DFT results

crystal & symmetry & case & method & remark & Bi 4f core-level binding energy shift relative to substitutional Bi on the Si site in charge state +1 [eV] & Bi 4f initial-state CLS vs. Bi_Si (q = +1) [eV] & final-state relaxation contribution to the Bi 4f BE shift (reference: Bi on the Si sublattice at charge +1) [eV] \\
\hline
diamond cubic Si & Fd-3m & Bi on Si's site next to Te on Si's site, charge +1, atom: Bi with 3 Si at 2.63 Å and 1 Te at 3.23 Å, part of the defect & r²SCAN ΔSCF & such values missed their lab check, which had only other elements; one k-point can split like atoms by about 0.3 eV; the frozen core may make Bi's shifts too large & -0.74 & -0.71 & -0.03 \\